* bare anatase-phase TiO2 (101) substrate, N atom (bonded to 2 C, and to Ti of the surface) of intact adsorbed pyridine, coverage 0.86 per nm²: r2SCAN+rVV10 N–C bond length 1.34 Å, N(adsorbate)-Ti(surface) bond distance 2.27 Å, perpendicular height above the outermost heavy atom of the adsorbate-free substrate 1.5 Å